Simulation summary

1. Ca₂K₂IBr₅ [Amm2]: SCAN (remark: doubtful: it includes the strain energy of another functional's geometry) ΔE_mix vs. Cmcm KCaBr₃ and Cmcm KCaI₃ 9.524 meV per atom
2. Ca₂K₂I₅Br [Amm2]: mBEEF ΔE_mix vs. Cmcm KCaBr₃ and Cmcm KCaI₃ -2.038 meV per atom